a 5-layer stack of WSe2 in AbA CaC BcB CbC BaB stacking (sites lettered from the bottom, anions in capitals) was studied in r2SCAN+rVV10, where its interplanar spacing across the van der Waals gap between layers 1 and 2 from the bottom equals 3.278 Å, its interplanar spacing across the van der Waals gap between layers 2 and 3 from the bottom equals 3.271 Å, its interplanar spacing across the van der Waals gap between layers 3 and 4 from the bottom equals 3.259 Å and its interplanar spacing across the van der Waals gap between layers 4 and 5 from the bottom equals 3.279 Å.